DFT (r2SCAN) run on Zr6AlGe [No. 225], (211) face finished: E_surf = 1.8 J m⁻²
DFT (r2SCAN) run on Ti3BO [No. 63], (132) face finished: E_surf = 2.4 J m⁻²